Computed values

Crystal; Case; Method; Remark; Result
amorphous Ga-Zn-O with Ga:Zn = 1:1; O atom (neighbours Zn at 1.90 Å (which has 4 O), Zn at 1.91 Å (4 O), Zn at 1.93 Å (4 O)), quenched, defect-free, sample ID 6, 1 eV broadening applied, energy calibrant: measured ZnO peak; LAK with a full core hole on r²SCAN geometries; "not checked against measurements; a learned potential made the glass"; "maximum cross-section σ_max of the 1st of 5 O K-edge absorption peaks 1.01 Mb; O K-edge XAS peak cross-section (peak 2 of 5) 0.73 Mb; O K-edge absorption cross section at the 3rd of 5 peaks 0.60 Mb; photoabsorption cross-section σ at O K-edge peak 4 of 5 0.56 Mb; photoabsorption cross-section σ at O K-edge peak 5 of 5 0.37 Mb"
amorphous mixed oxide of indium, gallium and zinc in the atomic proportions 1:4:1; O atom (neighbours Ga at 1.81 Å (which has 4 O), Ga at 1.88 Å (5 O), Zn at 2.07 Å (5 O)), quenched, defect-free, sample ID 5, 1 eV broadening applied, energy calibrant: measured ZnO peak; r²SCAN with a full core hole; "not checked against measurements; a learned potential made the glass"; "maximum cross-section σ_max of the 1st of 4 O K-edge absorption peaks 0.92 Mb; O K-edge XAS peak cross-section (peak 2 of 4) 0.96 Mb; O K-edge absorption cross section at the 3rd of 4 peaks 0.62 Mb; photoabsorption cross-section σ at O K-edge peak 4 of 4 0.43 Mb"
a-InGaZnO4 at a low density of 5.24 g/cm³; O atom (neighbours Ga at 1.82 Å (which has 4 O), Zn at 1.98 Å (5 O), In at 2.08 Å (5 O)), quenched, defect-free, sample ID 7, 1 eV broadening applied, energy calibrant: measured ZnO peak; LAK with a full core hole on r²SCAN geometries; "not checked against measurements; a learned potential made the glass"; "maximum cross-section σ_max of the 1st of 3 O K-edge absorption peaks 0.80 Mb; O K-edge XAS peak cross-section (peak 2 of 3) 0.82 Mb; O K-edge absorption cross section at the 3rd of 3 peaks 0.53 Mb"
amorphous In-Zn-O with In:Zn = 1:5; "O atom (of a hydroxyl; neighbours Zn at 1.99 Å (which has 4 O), Zn at 2.04 Å (4 O), Zn at 2.16 Å (5 O); H at 1.024 Å; 1.02 Å from the defect) at interstitial H (charge +1; as a hydroxyl; nearest metals Zn at 2.2 Å, Zn at 2.4 Å, Zn at 2.5 Å, Zn at 2.6 Å and Zn at 3.0 Å), broadening width 1 eV, energies corrected to reproduce the experimental peak in ZnO"; r²SCAN with a full core hole; "not checked against measurements; a learned potential made the glass; includes a lasting rearrangement of the glass"; "maximum cross-section σ_max of the 1st of 2 O K-edge absorption peaks 1.09 Mb; O K-edge XAS peak cross-section (peak 2 of 2) 1.04 Mb"
amorphous In-Ga-O with In:Ga = 1:2; O atom (neighbours Ga at 1.84 Å (which has 4 O), In at 2.08 Å (5 O), In at 2.27 Å (5 O)), quenched, defect-free, sample ID 7, 1 eV broadening applied, energy calibrant: measured ZnO peak; r²SCAN with half a core hole; "not checked against measurements; a learned potential made the glass"; "maximum cross-section σ_max of the 1st of 4 O K-edge absorption peaks 0.78 Mb; O K-edge XAS peak cross-section (peak 2 of 4) 0.80 Mb; O K-edge absorption cross section at the 3rd of 4 peaks 1.04 Mb; photoabsorption cross-section σ at O K-edge peak 4 of 4 0.82 Mb"
amorphous mixed oxide of indium, gallium and zinc in the atomic proportions 1:2:1; "O atom (of a hydroxyl; neighbours Ga at 1.93 Å (which has 5 O), Ga at 1.93 Å (4 O); H at 0.970 Å; 0.97 Å from the defect) at interstitial H (charge +1; as a hydroxyl; nearest metals Ga at 2.5 Å, Ga at 2.5 Å, Zn at 2.9 Å, In at 3.0 Å and In at 4.0 Å), broadening width 1 eV, energies corrected to reproduce the experimental peak in ZnO"; r²SCAN with a full core hole; "not checked against measurements; a learned potential made the glass; includes a lasting rearrangement of the glass"; "maximum cross-section σ_max of the 1st of 2 O K-edge absorption peaks 1.43 Mb; O K-edge XAS peak cross-section (peak 2 of 2) 1.42 Mb"
amorphous Ga-Zn oxide (Ga:Zn = 1:2); "O atom (neighbours Ga at 1.88 Å (which has 5 O), Zn at 1.97 Å (4 O), Zn at 1.98 Å (3 O), Zn at 1.98 Å (3 O); 2.61 Å from the defect) at an O vacancy (charge 0; the missing O was bonded to 1 Ga and 2 Zn; nearest metals Ga at 1.5 Å, Zn at 1.5 Å, Zn at 2.1 Å, Ga at 3.2 Å and Zn at 3.4 Å), 1 eV broadening, energy scale calibrated to ZnO's measured peak"; LAK with a full core hole on r²SCAN geometries; "not checked against measurements; a learned potential made the glass"; σ_peak of the O K-edge absorption (single peak) 1.49 Mb
amorphous In-Ga-O with In:Ga = 3:1; O atom (neighbours In at 2.10 Å (which has 5 O), In at 2.20 Å (5 O), In at 2.24 Å (5 O), In at 2.36 Å (6 O)), quenched, defect-free, sample ID 7, 1 eV broadening applied, energy calibrant: measured ZnO peak; r²SCAN with half a core hole; "not checked against measurements; a learned potential made the glass"; "maximum cross-section σ_max of the 1st of 2 O K-edge absorption peaks 1.45 Mb; O K-edge XAS peak cross-section (peak 2 of 2) 0.81 Mb"
amorphous In-Ga-O with In:Ga = 1:5; "O atom (neighbours Ga at 1.93 Å (which has 5 O), Ga at 1.96 Å (4 O), In at 2.10 Å (6 O), In at 2.28 Å (6 O); 3.58 Å from the defect) at an O vacancy (charge +2; the missing O was bonded to 3 Ga; nearest metals Ga at 1.6 Å, Ga at 2.4 Å, Ga at 3.1 Å, In at 3.3 Å and Ga at 3.6 Å), broadening width 1 eV, energies corrected to reproduce the experimental peak in ZnO"; r²SCAN with half a core hole; "not checked against measurements; a learned potential made the glass; includes a lasting rearrangement of the glass"; "maximum cross-section σ_max of the 1st of 4 O K-edge absorption peaks 1.15 Mb; O K-edge XAS peak cross-section (peak 2 of 4) 0.97 Mb; O K-edge absorption cross section at the 3rd of 4 peaks 0.88 Mb; photoabsorption cross-section σ at O K-edge peak 4 of 4 0.46 Mb"
amorphous Ga-Zn-O with Ga:Zn = 5:1; O atom (neighbours Ga at 1.91 Å (which has 4 O), Ga at 1.93 Å (5 O), Ga at 1.99 Å (5 O)), quenched, defect-free, sample ID 2, 1 eV broadening applied, energy calibrant: measured ZnO peak; LAK with a full core hole on r²SCAN geometries; "not checked against measurements; a learned potential made the glass"; "maximum cross-section σ_max of the 1st of 3 O K-edge absorption peaks 1.24 Mb; O K-edge XAS peak cross-section (peak 2 of 3) 0.54 Mb; O K-edge absorption cross section at the 3rd of 3 peaks 0.81 Mb"
amorphous mixed oxide of indium, gallium and zinc in the atomic proportions 1:3:6; O atom (neighbours Ga at 1.88 Å (which has 4 O), Zn at 2.00 Å (4 O), Zn at 2.04 Å (4 O), Zn at 2.10 Å (4 O)), quenched, defect-free, sample ID 7, 1 eV broadening applied, energy calibrant: measured ZnO peak; r²SCAN with a full core hole; "not checked against measurements; a learned potential made the glass"; "maximum cross-section σ_max of the 1st of 2 O K-edge absorption peaks 1.12 Mb; O K-edge XAS peak cross-section (peak 2 of 2) 1.23 Mb"
amorphous mixed oxide of indium, gallium and zinc in the atomic proportions 2:3:1; "O atom (of a hydroxyl; neighbours Ga at 1.88 Å (which has 5 O), In at 2.21 Å (6 O); H at 0.971 Å; 0.97 Å from the defect) at interstitial H (charge +1; as a hydroxyl; nearest metals Ga at 2.4 Å, In at 2.4 Å, Zn at 2.5 Å, Ga at 2.6 Å and Ga at 2.9 Å), broadening width 1 eV, energies corrected to reproduce the experimental peak in ZnO"; r²SCAN with a full core hole; "not checked against measurements; a learned potential made the glass"; "maximum cross-section σ_max of the 1st of 3 O K-edge absorption peaks 1.48 Mb; O K-edge XAS peak cross-section (peak 2 of 3) 0.98 Mb; O K-edge absorption cross section at the 3rd of 3 peaks 0.56 Mb"
amorphous In-Ga oxide (In:Ga = 2:1); O atom (neighbours Ga at 1.87 Å (which has 5 O), In at 2.07 Å (6 O), In at 2.07 Å (5 O)), defect-free, quenched sample 8, 1 eV broadening, energy scale calibrated to ZnO's measured peak; r²SCAN with a full core hole; "not checked against measurements; a learned potential made the glass"; "maximum cross-section σ_max of the 1st of 3 O K-edge absorption peaks 1.09 Mb; O K-edge XAS peak cross-section (peak 2 of 3) 0.57 Mb; O K-edge absorption cross section at the 3rd of 3 peaks 0.49 Mb"
amorphous Ga-Zn oxide (Ga:Zn = 1:5); mean spectrum of 8 random O atoms, defect-free, quenched sample 5, 1 eV broadening, energy scale calibrated to ZnO's measured peak; LAK with a full core hole on r²SCAN geometries; "not checked against measurements; a learned potential made the glass"; "maximum cross-section σ_max of the 1st of 2 O K-edge absorption peaks 0.94 Mb; O K-edge XAS peak cross-section (peak 2 of 2) 0.93 Mb"
amorphous In-Zn oxide (In:Zn = 1:3); O atom (neighbours Zn at 1.96 Å (which has 4 O), Zn at 2.01 Å (4 O), Zn at 2.12 Å (5 O), In at 2.13 Å (5 O)), defect-free, quenched sample 7, 1 eV broadening, energy scale calibrated to ZnO's measured peak; r²SCAN with a full core hole; "not checked against measurements; a learned potential made the glass"; σ_peak of the O K-edge absorption (single peak) 1.17 Mb
amorphous In-Zn-O with In:Zn = 1:2; O atom (neighbours Zn at 1.94 Å (which has 4 O), In at 2.10 Å (5 O), Zn at 2.15 Å (4 O), Zn at 2.18 Å (5 O), Zn at 2.26 Å (5 O)), quenched, defect-free, sample ID 5, 1 eV broadening applied, energy calibrant: measured ZnO peak; LAK with a full core hole on r²SCAN geometries; "not checked against measurements; a learned potential made the glass"; "maximum cross-section σ_max of the 1st of 3 O K-edge absorption peaks 1.03 Mb; O K-edge XAS peak cross-section (peak 2 of 3) 0.76 Mb; O K-edge absorption cross section at the 3rd of 3 peaks 0.54 Mb"
amorphous In-Ga-Zn oxide (In:Ga:Zn = 2:1:1); O atom (neighbours Zn at 2.06 Å (which has 4 O), In at 2.16 Å (5 O), In at 2.20 Å (6 O), In at 2.22 Å (6 O)), defect-free, quenched sample 7, 1 eV broadening, energy scale calibrated to ZnO's measured peak; r²SCAN with a full core hole; "not checked against measurements; a learned potential made the glass"; "maximum cross-section σ_max of the 1st of 3 O K-edge absorption peaks 0.88 Mb; O K-edge XAS peak cross-section (peak 2 of 3) 0.92 Mb; O K-edge absorption cross section at the 3rd of 3 peaks 0.66 Mb"
amorphous Ga-Zn oxide (Ga:Zn = 2:1); O atom (neighbours Ga at 1.82 Å (which has 4 O), Ga at 1.83 Å (4 O), Zn at 2.03 Å (4 O)), defect-free, quenched sample 3, 1 eV broadening, energy scale calibrated to ZnO's measured peak; LAK with a full core hole on r²SCAN geometries; "not checked against measurements; a learned potential made the glass"; "maximum cross-section σ_max of the 1st of 4 O K-edge absorption peaks 0.98 Mb; O K-edge XAS peak cross-section (peak 2 of 4) 0.94 Mb; O K-edge absorption cross section at the 3rd of 4 peaks 0.65 Mb; photoabsorption cross-section σ at O K-edge peak 4 of 4 0.42 Mb"
amorphous mixed oxide of indium, gallium and zinc in the atomic proportions 2:1:3; "O atom (neighbours Zn at 1.85 Å (which has 3 O), Zn at 1.93 Å (4 O), In at 2.07 Å (5 O); 3.37 Å from the defect) at an O vacancy (charge +2; the missing O was bonded to 1 Ga and 3 Zn; nearest metals Zn at 2.3 Å, Zn at 2.4 Å, Zn at 2.6 Å, Ga at 3.0 Å and Zn at 3.4 Å), broadening width 1 eV, energies corrected to reproduce the experimental peak in ZnO"; LAK with a full core hole on r²SCAN geometries; "not checked against measurements; a learned potential made the glass"; "maximum cross-section σ_max of the 1st of 4 O K-edge absorption peaks 0.89 Mb; O K-edge XAS peak cross-section (peak 2 of 4) 0.91 Mb; O K-edge absorption cross section at the 3rd of 4 peaks 0.72 Mb; photoabsorption cross-section σ at O K-edge peak 4 of 4 0.51 Mb"
amorphous In-Ga-Zn oxide (In:Ga:Zn = 1:1:4); mean spectrum of 8 random O atoms, defect-free, quenched sample 5, 1 eV broadening, energy scale calibrated to ZnO's measured peak; r²SCAN with half a core hole; "not checked against measurements; a learned potential made the glass"; σ_peak of the O K-edge absorption (single peak) 1.00 Mb
amorphous mixed oxide of indium, gallium and zinc in the atomic proportions 1:3:2; O atom (neighbours Ga at 1.81 Å (which has 4 O), Ga at 1.82 Å (4 O)), quenched, defect-free, sample ID 5, 1 eV broadening applied, energy calibrant: measured ZnO peak; r²SCAN with a full core hole; "not checked against measurements; a learned potential made the glass"; "maximum cross-section σ_max of the 1st of 3 O K-edge absorption peaks 0.97 Mb; O K-edge XAS peak cross-section (peak 2 of 3) 0.41 Mb; O K-edge absorption cross section at the 3rd of 3 peaks 0.39 Mb"
amorphous In-Ga-O with In:Ga = 1:1; "O atom (of a hydroxyl; neighbours In at 2.16 Å (which has 5 O), In at 2.36 Å (6 O); H at 0.976 Å; 0.98 Å from the defect) at interstitial H (charge +1; as a hydroxyl; nearest metals In at 2.6 Å, In at 2.6 Å, In at 3.0 Å, In at 3.4 Å and In at 3.4 Å), broadening width 1 eV, energies corrected to reproduce the experimental peak in ZnO"; r²SCAN with a full core hole; "not checked against measurements; a learned potential made the glass"; "maximum cross-section σ_max of the 1st of 2 O K-edge absorption peaks 1.41 Mb; O K-edge XAS peak cross-section (peak 2 of 2) 0.92 Mb"
amorphous In-Ga-Zn oxide (In:Ga:Zn = 3:1:2); O atom (neighbours Zn at 1.96 Å (which has 5 O), In at 2.10 Å (6 O), In at 2.22 Å (6 O)), defect-free, quenched sample 6, 1 eV broadening, energy scale calibrated to ZnO's measured peak; r²SCAN with a full core hole; "not checked against measurements; a learned potential made the glass"; "maximum cross-section σ_max of the 1st of 3 O K-edge absorption peaks 0.85 Mb; O K-edge XAS peak cross-section (peak 2 of 3) 0.59 Mb; O K-edge absorption cross section at the 3rd of 3 peaks 0.69 Mb"
amorphous mixed oxide of indium, gallium and zinc in the atomic proportions 2:1:2; O atom (neighbours Ga at 1.87 Å (which has 4 O), In at 2.06 Å (4 O), In at 2.09 Å (5 O)), quenched, defect-free, sample ID 7, 1 eV broadening applied, energy calibrant: measured ZnO peak; LAK with a full core hole on r²SCAN geometries; "not checked against measurements; a learned potential made the glass"; "maximum cross-section σ_max of the 1st of 4 O K-edge absorption peaks 0.76 Mb; O K-edge XAS peak cross-section (peak 2 of 4) 0.71 Mb; O K-edge absorption cross section at the 3rd of 4 peaks 0.72 Mb; photoabsorption cross-section σ at O K-edge peak 4 of 4 0.92 Mb"
amorphous In-Ga-Zn oxide (In:Ga:Zn = 3:1:1); "O atom (of a hydroxyl; neighbours In at 2.20 Å (which has 5 O), In at 2.22 Å (5 O), In at 2.40 Å (6 O); H at 1.003 Å; 1.0 Å from the defect) at interstitial H (charge +1; as a hydroxyl; nearest metals In at 2.6 Å, Ga at 2.7 Å, In at 2.7 Å, In at 2.8 Å and In at 2.8 Å), 1 eV broadening, energy scale calibrated to ZnO's measured peak"; r²SCAN with half a core hole; "not checked against measurements; a learned potential made the glass"; "maximum cross-section σ_max of the 1st of 4 O K-edge absorption peaks 0.73 Mb; O K-edge XAS peak cross-section (peak 2 of 4) 0.64 Mb; O K-edge absorption cross section at the 3rd of 4 peaks 1.69 Mb; photoabsorption cross-section σ at O K-edge peak 4 of 4 0.44 Mb"
amorphous mixed oxide of indium, gallium and zinc in the atomic proportions 4:2:3; O atom (neighbours Ga at 1.82 Å (which has 4 O), In at 2.06 Å (5 O), Zn at 2.11 Å (5 O)), quenched, defect-free, sample ID 6, 1 eV broadening applied, energy calibrant: measured ZnO peak; r²SCAN with half a core hole; "not checked against measurements; a learned potential made the glass"; "maximum cross-section σ_max of the 1st of 4 O K-edge absorption peaks 0.87 Mb; O K-edge XAS peak cross-section (peak 2 of 4) 0.93 Mb; O K-edge absorption cross section at the 3rd of 4 peaks 0.90 Mb; photoabsorption cross-section σ at O K-edge peak 4 of 4 0.55 Mb"
amorphous mixed oxide of indium, gallium and zinc in the atomic proportions 4:1:1; O atom (neighbours Ga at 1.89 Å (which has 5 O), In at 2.27 Å (5 O), In at 2.28 Å (6 O), In at 2.34 Å (7 O)), quenched, defect-free, sample ID 6, 1 eV broadening applied, energy calibrant: measured ZnO peak; r²SCAN with a full core hole; "not checked against measurements; a learned potential made the glass"; "maximum cross-section σ_max of the 1st of 2 O K-edge absorption peaks 1.14 Mb; O K-edge XAS peak cross-section (peak 2 of 2) 0.85 Mb"
amorphous In-Zn-O with In:Zn = 2:1; O atom (neighbours Zn at 2.08 Å (which has 5 O), In at 2.11 Å (6 O), In at 2.11 Å (5 O), In at 2.50 Å (6 O)), quenched, defect-free, sample ID 5, 1 eV broadening applied, energy calibrant: measured ZnO peak; LAK with a full core hole on r²SCAN geometries; "not checked against measurements; a learned potential made the glass"; "maximum cross-section σ_max of the 1st of 3 O K-edge absorption peaks 1.19 Mb; O K-edge XAS peak cross-section (peak 2 of 3) 0.82 Mb; O K-edge absorption cross section at the 3rd of 3 peaks 0.55 Mb"
am-In2O3; "O atom (neighbours In at 2.11 Å (which has 5 O), In at 2.18 Å (5 O), In at 2.27 Å (6 O), In at 2.27 Å (6 O); 2.71 Å from the defect) at an O vacancy (charge 0; the missing O was bonded to 4 In; nearest metals In at 2.0 Å, In at 2.1 Å, In at 2.3 Å, In at 2.8 Å and In at 3.4 Å), broadening width 1 eV, energies corrected to reproduce the experimental peak in ZnO"; r²SCAN with half a core hole; "not checked against measurements; a learned potential made the glass; the structure isn't a minimum in HSE06; it may ionize in a larger cell"; "maximum cross-section σ_max of the 1st of 2 O K-edge absorption peaks 1.28 Mb; O K-edge XAS peak cross-section (peak 2 of 2) 0.86 Mb"
amorphous mixed oxide of indium, gallium and zinc in the atomic proportions 3:2:1; O atom (neighbours In at 2.02 Å (which has 5 O), In at 2.06 Å (5 O), In at 2.10 Å (6 O)), quenched, defect-free, sample ID 7, 1 eV broadening applied, energy calibrant: measured ZnO peak; r²SCAN with half a core hole; "not checked against measurements; a learned potential made the glass"; "maximum cross-section σ_max of the 1st of 4 O K-edge absorption peaks 0.89 Mb; O K-edge XAS peak cross-section (peak 2 of 4) 1.06 Mb; O K-edge absorption cross section at the 3rd of 4 peaks 0.87 Mb; photoabsorption cross-section σ at O K-edge peak 4 of 4 0.47 Mb"
amorphous mixed oxide of indium, gallium and zinc in the atomic proportions 10:1:1; O atom (neighbours In at 2.01 Å (which has 6 O), In at 2.10 Å (6 O), In at 2.11 Å (6 O)), quenched, defect-free, sample ID 7, 1 eV broadening applied, energy calibrant: measured ZnO peak; LAK with a full core hole on r²SCAN geometries; "not checked against measurements; a learned potential made the glass"; "maximum cross-section σ_max of the 1st of 5 O K-edge absorption peaks 0.80 Mb; O K-edge XAS peak cross-section (peak 2 of 5) 0.77 Mb; O K-edge absorption cross section at the 3rd of 5 peaks 0.60 Mb; photoabsorption cross-section σ at O K-edge peak 4 of 5 0.46 Mb; photoabsorption cross-section σ at O K-edge peak 5 of 5 0.47 Mb"